Simulation summary

crystal & space group & case & functional & remark & result \\
\hline
ordered Mg0.5Zn0.5Se & P-4m2 & Ti_i, an ordered alloy, in the growth that favours it most, with chemical potentials relative to the elements of -1.02 eV for Ti & r²SCAN+rVV10 with HSE06 band edges & a lower state may be missing; an unsure finite-size correction; not checked against measurements & formation energy (charge +4, Fermi level at VBM) -1.63 eV; formation energy (charge +3, Fermi level at VBM) -1.38 eV \\
alpha-Si3N4 & - & Mg_Si, on the 6c site with 4 N neighbours at a mean 1.73 Å, with the pure elements as reservoirs & HSE06 & not checked against measurements & formation energy (charge 0, Fermi level at VBM) 5.73 eV \\
cubic BP & - & Mn_B, in the growth that favours it most, with chemical potentials relative to the elements of -0.71 eV for Mn and -0.46 eV for B & r²SCAN with HSE06 band edges & the defect may not keep this charge in a larger cell; not checked against measurements & formation energy (charge +2, Fermi level at VBM) 2.97 eV; formation energy (charge -2, Fermi level at VBM) 7.82 eV \\
ordered GeSe0.75S0.25 & P-1 & I_S, an ordered alloy, in the growth that favours it most, with chemical potentials relative to the elements of -1.06 eV for I and -0.6 eV for S & r²SCAN+rVV10 with HSE06 band edges + a hydrogenic model with r²SCAN's band mass & not converged with the cell's size; not checked against measurements & formation energy (charge 0, Fermi level at VBM) 2.27 eV \\
ordered In0.75Al0.25As & P-43m & Pd_In, an ordered alloy, in the growth that favours it most, with chemical potentials relative to the elements of -0.78 eV for Pd and -0.57 eV for In & r²SCAN+rVV10 with HSE06 band edges + a polaron self-interaction correction & not checked against measurements & formation energy (charge 0, Fermi level at VBM) 2.13 eV; defect formation energy at mid-gap 2.13 eV \\
PbZrO3 & Pbam & Bi_Zr, in the growth that favours it most, with chemical potentials relative to the elements of -1.56 eV for Bi and -9.04 eV for Zr & r²SCAN with HSE06 band edges & not checked against measurements & formation energy (charge -1, Fermi level at VBM) 2.33 eV; formation energy (charge -2, Fermi level at VBM) 6.12 eV; formation energy (charge -3, Fermi level at VBM) 9.40 eV; defect formation energy at mid-gap 0.40 eV \\
ordered In0.125Al0.875N & Cm & Ce_Al, an ordered alloy, on the 2a site with 4 N neighbours at a mean 1.91 Å, with chemical potentials relative to the elements of -3.43 eV for Ce and -3.06 eV for Al & r²SCAN with HSE06 band edges & not converged with the cell's size; not checked against measurements & formation energy (charge +1, Fermi level at VBM) -0.02 eV; formation energy (charge 0, Fermi level at VBM) 2.58 eV; formation energy (charge -1, Fermi level at VBM) 7.52 eV; defect formation energy at mid-gap 2.24 eV \\
zinc-blende ZnS & F-43m & As_i, in the growth that favours it most, with chemical potentials relative to the elements of 0 eV for As & r²SCAN with HSE06 band edges & a lower state may be missing; not checked against measurements & formation energy (charge +2, Fermi level at VBM) 1.96 eV; formation energy (charge +1, Fermi level at VBM) 2.62 eV; formation energy (charge -1, Fermi level at VBM) 6.46 eV; formation energy (charge -2, Fermi level at VBM) 10.45 eV \\
ordered In0.5Al0.5P & P-4m2 & I_P, in the growth that favours it most, with chemical potentials relative to the elements of -1.06 eV for I and -0.73 eV for P & r²SCAN with HSE06 band edges & not checked against measurements & formation energy (charge +2, Fermi level at VBM) -0.09 eV; formation energy (charge 0, Fermi level at VBM) 3.51 eV; formation energy (charge -2, Fermi level at VBM) 8.74 eV; defect formation energy at mid-gap 2.18 eV \\
ZrSiO4 & I41/amd & Ca_Zr, in the growth that favours it most, with chemical potentials relative to the elements of -5.95 eV for Ca and -9.04 eV for Zr & r²SCAN with HSE06 band edges + a polaron self-interaction correction & not checked against measurements & formation energy (charge -1, Fermi level at VBM) 5.59 eV \\
inverse spinel Zn2SnO4 & P4122 & K_Sn, in the growth that favours it most, with chemical potentials relative to the elements of -2.36 eV for K and -3.41 eV for Sn & r²SCAN with HSE06 band edges + a polaron self-interaction correction & not converged with the cell's size; not checked against measurements & formation energy (charge -2, Fermi level at VBM) 9.70 eV \\
B4C & Cm & Se on C's site, on the 2a site with 6 B neighbours at a mean 1.74 Å, in the growth that favours it most, with chemical potentials relative to the elements of -0.64 eV for Se and -0.55 eV for C & r²SCAN with HSE06 band edges & not converged with the cell's size; an unsure finite-size correction; not checked against measurements & formation energy (charge -3, Fermi level at VBM) 17.22 eV \\
ordered Hf0.5Zr0.5O2 & P21 & Gd_Hf, an ordered alloy, in the growth that favours it most, with chemical potentials relative to the elements of -7.92 eV for Gd and -9.21 eV for Hf & r²SCAN with HSE06 band edges & the guest's 4f shell is frozen; not checked against measurements & formation energy (charge +1, Fermi level at VBM) 1.28 eV; formation energy (charge -1, Fermi level at VBM) 2.66 eV; defect formation energy at mid-gap -0.19 eV \\
Ga3AlP4 & P-43m & Er on Ga's site, an ordered alloy, in the growth that favours it most, with chemical potentials relative to the elements of -2.61 eV for Er and 0 eV for Ga & r²SCAN with HSE06 band edges & the defect may not keep this charge in a larger cell; the guest's 4f shell is frozen; not checked against measurements & formation energy (charge +1, Fermi level at VBM) 2.89 eV; formation energy (charge -1, Fermi level at VBM) 4.89 eV; formation energy (charge -2, Fermi level at VBM) 7.67 eV \\
c-BN & - & Pt_i, with the pure elements as reservoirs & HSE06 & a lower state may be missing; a hybrid suits this metal reservoir poorly; not checked against measurements & formation energy (charge +2, Fermi level at VBM) 14.56 eV \\
MgAl2O4 spinel & Fd-3m & Ca on Mg's site, in the growth that favours it most, with chemical potentials relative to the elements of -0.94 eV for Ca and -0.46 eV for Mg & r²SCAN with HSE06 band edges & not checked against measurements & formation energy (charge 0, Fermi level at VBM) 1.19 eV; defect formation energy at mid-gap 1.19 eV \\